TaNb$_3$Pt$_4$Si$_4$ (space group Pm, no. 6) by OFR2 (remark: doubtful: it includes the strain energy of another functional's geometry) => formation energy referenced to the Pnma phases of NbPtSi and TaPtSi -1.333 meV/atom